{"formula": "TiN(111) with 1 ML of O in the next N positions and H on 1/3 of the O, holding the O-MoO₂Br* left by O-H* + MoO₂Br₂ → O-MoO₂Br* + HBr", "case": "reaction MoO2Br* + H2 → MoHOBr(OH)*, 0.93 nm² cell", "xc": "rev-vdW-DF2//r2SCAN+rVV10", "remark": "not checked against measurements; a higher saddle may lie on the way; other bonds change too; the reference surface relaxed to a lower form", "Ea from the adsorbed state [eV]": 1.34, "ETS − E(separated reactants) [eV]": 1.27}
{"formula": "bare Ru(0001)", "case": "reaction Ru(EtCp)2 → C14H17Ru* + H* (by C-H scission; Ru(EtCp)2 = bis(ethylcyclopentadienyl)ruthenium) at a full inhibitor layer of acetone (bound by acetone → C3H5O* + ½ H2; 4.4 per nm²), 1.57 nm² cell, gas at 10 Pa", "xc": "transition-state theory on optB88-vdW//r2SCAN+rVV10", "remark": "not checked against measurements; a spectator ligand has slipped on or left its metal; an unconfirmed saddle; assumes that the H is carried off; the inhibitors move aside, over an unknown barrier; with estimated vibrations", "log10 of net reaction events per site per second at 150 °C, disregarding competing reactions": -23.8, "log10 of net reaction events per site per second at 250 °C, disregarding competing reactions": -19.6, "log10 of net reaction events per site per second at 350 °C, disregarding competing reactions": -16.6}
{"formula": "bare Mo(110)", "case": "reaction C11H19O2* + H2 → Hthd + H* at a full inhibitor layer of 2,2,6,6-tetramethyl-3,5-heptanedione (enol) (bound by Hthd → C11H19O2* + ½ H2; 1.3 per nm²), 1.54 nm² cell, gas at 10 Pa", "xc": "transition-state theory on optB88-vdW//r2SCAN+rVV10", "remark": "r2SCAN+rVV10 missed its lab check on layers' densities and losses; a bond of the adsorbed molecule is much longer than in the gas; a higher saddle may lie on the way", "Arrhenius activation energy at 250 °C, relative to the adsorbed state [eV]": 1.10, "log10 of the first-order rate constant for reaction of the adsorbed species, in s⁻¹, at 250 °C": 1.7}
{"formula": "amorphous HfO₂ with 6.7 OH/nm²", "case": "trichloro(cyclopentadienyl)hafnium adsorbed on a full inhibitor layer of butanethiol (bound by BuSH + OH* → C4H9S* + H2O; 3.3 per nm²), less one molecule per cell,, 1.19 nm² cell, gas at 10 Pa", "xc": "transition-state theory on r2SCAN+rVV10", "remark": "not checked against measurements; one patch of a glass that a learned potential made; with estimated vibrations", "log10(equilibrium coverage) of the molecularly adsorbed species at 250 °C, as a fraction of sites and with reactions neglected": -0.2}